Calculated properties

Crystal	Space group	Theory	Net magnetic moment [μB/atom]
GeSi$_{2}$	P$\bar{6}$m2	r2SCAN	0.00
PdIn$_{3}$	I$\bar{4}$	r2SCAN	0.00
Y$_{11}$HfGe$_{6}$Se$_{6}$	C2	HSE06	0.00
Ge$_{4}$Se$_{7}$F$_{2}$	C2	HSE06+D3	0.00